According to DFT-r2SCAN, Li2BaPt (space group Pmmn, no. 59) has a share of sunlight that a flat surface absorbs of 43 %, a plasmonic quality −ε1/ε2 at 633 nm of 1.15, a reflectance at 633 nm of 65 %, a transmittance of daylight through a film 10 nm thick of 58 %, a contrast of the reflectance between polarisations at 633 nm of 30 points and a ratio of the second-greatest to the greatest of the three principal plasma energies of 0.96.